First-principles data

Calculations on H2O adsorbed on a full inhibitor layer of methanethiol (bound by MeSH → CH3S* + ½ H2; 6.1 per nm²) on clean Cu(111) (surface cell area 1.48 nm²) with RPBE//r2SCAN+rVV10 (remark: r2SCAN+rVV10 missed its lab check on layers' densities and losses) yield an E_ads of the molecule (negative = bound) of 0.05 eV.
Calculations on bis(ethylcyclopentadienyl)ruthenium adsorbed on a full inhibitor layer of benzotriazole (bound by benzotriazole + OH* → C6H4N3* + H2O; 2.1 per nm²) on amorphous SiO2 with 4.1 OH per nm² (1.45 nm² cell) with ωB97M-V//r2SCAN+rVV10 (remark: not checked against measurements; one patch of a glass that a learned potential made; the slab has a lower form) yield an E_ads of the molecule (negative = bound) of -1.20 eV.
Calculations on Hf(NO3)4 adsorbed on a full inhibitor layer of acetylacetone (enol) (bound by Hacac + NH2* → C5H7O2* + NH3; 3.4 per nm²), less one molecule per cell, on amorphous Si3N4 with 4.3 NH2 and 4.3 NH per nm² (1.16 nm² cell) with rev-vdW-DF2//r2SCAN+rVV10 (remark: not checked against measurements; one patch of a glass that a learned potential made; the slab has a lower form) yield an E_ads of the molecule (negative = bound) of -1.51 eV.
With r2SCAN+rVV10, we obtain for tricarbonyl(2,3-dimethylbutadiene)ruthenium adsorbed on a full inhibitor layer of acetic acid (bound by AcOH → C2H3O2* + ½ H2; 7.6 per nm²) on clean Ru(0001) (surface cell area 1.57 nm²) (remark: not checked against measurements) an E_ads of the molecule (negative = bound) of -0.45 eV.
With rev-vdW-DF2//r2SCAN+rVV10, we obtain for H2 adsorbed on a full inhibitor layer of (dimethylamino)trimethylsilane (bound by SiMe3(NMe2) + H* → SiC3H9* + C2H7N; 2.7 per nm²) on amorphous Al2O3 with 7.2 OH per nm² (1.11 nm² cell) (remark: r2SCAN+rVV10 missed its lab check on layers' densities and losses; one patch of a glass that a learned potential made; the slab has a lower form) an E_ads of the molecule (negative = bound) of -0.13 eV.
With rev-vdW-DF2//r2SCAN+rVV10, we obtain for (1-ethyl-1,4-cyclohexadiene)(ethylbenzene)ruthenium adsorbed on clean W(110) (surface cell area 1.13 nm²) (remark: this method missed its lab check on desorption; crowded by its periodic images; the adsorbed molecule has a nearly broken bond) an E_ads of the molecule (negative = bound) of -4.84 eV.
Calculations on (cyclopentadienyl)tris(dimethylamido)hafnium adsorbed on a full inhibitor layer of pyrrole (bound by pyrrole + OH* → C4H4N* + H2O; 3.3 per nm²), less one molecule per cell, on amorphous HfO2 with 6.7 OH per nm² (1.19 nm² cell) with optB88-vdW//r2SCAN+rVV10 (remark: not checked against measurements; one patch of a glass that a learned potential made) yield an E_ads of the molecule (negative = bound) of -1.65 eV.
Calculations on MoO2Cl2 adsorbed on a full inhibitor layer of butylamine (bound by BuNH2 → C4H10N* + ½ H2; 5.9 per nm²), less one molecule per cell, on clean Mo(110) (surface cell area 1.54 nm²) with r2SCAN+rVV10 (remark: not checked against measurements; it binds more strongly between the inhibitors; the adsorbed precursor is ionized, so this holds only at about one per cell) yield an E_ads of the molecule (negative = bound) of -0.98 eV.
Calculations on bis(dimethylamino)dimethylsilane adsorbed on TiN(111), with a full layer of O in the places of the next N, and H on one O in three (0.93 nm² cell) with RPBE//r2SCAN+rVV10 (remark: not checked against measurements) yield an E_ads of the molecule (negative = bound) of 0.22 eV.